Calculated properties

Pt-Cd-Ag compound PtCd2Ag2 in Cm by RPA@r2SCAN → mixing energy relative to PtAg4 and PtCd4 in the I4/m structure -60.11 meV/atom
PtCd3Ag in Cm by RPA@r2SCAN → mixing energy relative to PtAg4 and PtCd4 in the I4/m structure -47.02 meV/atom